DFT results

At the r2SCAN+D3(BJ) level, orthorhombic ThSrBr₆ (No. 51) shows a calculated smallest direct gap of 2.914 eV.
At the HSE06 level, rhombohedral SnGe₄S₂Te₃ (11-20) (No. 160) (4.1 Å slab) shows a calculated smallest direct gap of 1.500 eV.
At the HSE12 level, a (110) slab of orthorhombic barium zincate (BaZnO₂) (No. 33) (9.6 Å slab) shows a calculated smallest direct gap of 2.864 eV.
At the HISS level, orthorhombic AuLaS₂ (No. 51) shows a calculated smallest direct gap of 1.541 eV and a m_h* (harmonic average over directions) of 0.465 m0.
At the N12-SX level, Cs2TeCl4Br2 (I4/mmm) shows a calculated smallest direct gap of 3.400 eV.
According to HSE06, a two-dimensional crystal of monoclinic lithium fluorosulfonate (LiSO₃F) (No. 12) (2-layer) has a calculated smallest direct gap of 8.083 eV.
At the HSEsol level, the (11-20) surface of CsLaTe2 (R-3m) (9.4 Å film) shows a calculated smallest direct gap of 2.368 eV.
According to r²SCAN, the (11-20) surface of CdZn3Se2Te2 (P3m1) (6.3 Å film) has a calculated smallest direct gap of 2.380 eV.
At the HSE06 level, the (110) surface of Ag2GeS2Se (Cmc21) (6.0 Å film) shows a calculated smallest direct gap of 2.810 eV.
At the MS-PBEl level, diindium pentatelluride(II) shows a calculated smallest direct gap of 0.906 eV.
According to HSE06+D3(BJ), a two-dimensional crystal of monoclinic BiSbSeTe₂ (No. 8) (layer number N = 1) has a calculated smallest direct gap of 1.273 eV and a m_h* (harmonic average over directions) of 0.283 m0.
According to GW (G₀W₀@r2SCAN), a two-dimensional crystal of monoclinic GeBiSbTe₄ (No. 6) (layer number N = 1) has a calculated smallest direct gap of 0.947 eV. Experiment gives bulk GeBiSbTe4 (trigonal, R-3m) a band gap of 0.2 eV.
At the HSE06 level, trigonal Ag₂SrSeTe (11-20) (No. 156) (6.8 Å slab) shows a calculated smallest direct gap of 1.858 eV.
According to r²SCAN, orthorhombic PbCaBa (No. 62) has a calculated smallest direct gap of 0.551 eV.
According to HSE06+D3, a two-dimensional crystal of monoclinic Mo₂SSe₂Te (No. 8) (2-layer) has a calculated smallest direct gap of 1.718 eV.
According to PBEsol, orthorhombic PtCaH₄ (100) (No. 71) (7.7 Å slab) has a calculated smallest direct gap of 1.509 eV.
At the LDA level, the (11-20) surface of CsGaBiH (P3m1) (6.8 Å film) shows a calculated smallest direct gap of 1.090 eV.
At the HSE06 level, tetragonal Ag₂MgGeTe₄ (100) (No. 121) (12.7 Å slab) shows a calculated smallest direct gap of 0.961 eV.
At the HSEsol level, a two-dimensional crystal of hexagonal LaHBr₂ (No. 194) (2-layer) shows a calculated smallest direct gap of 5.014 eV.
According to r²SCAN, orthorhombic Ta₂AlScO₈ (100) (No. 65) (9.7 Å slab) has a calculated smallest direct gap of 0.439 eV.
At the MS1 level, the (11-20) surface of HgZnSeTe (P3m1) (10.7 Å film) shows a calculated smallest direct gap of 0.895 eV.
At the HSE06 level, the (11-20) surface of CdGaSbSe (R3m) (15.1 Å film) shows a calculated smallest direct gap of 1.485 eV.
At the HSE06 level, monoclinic Ga₂S₂Te (010) (No. 9) (13.9 Å slab) shows a calculated smallest direct gap of 1.800 eV.
At the vdW-DF2 level, rhombohedral AuLaO (No. 166) shows a calculated smallest direct gap of 1.469 eV.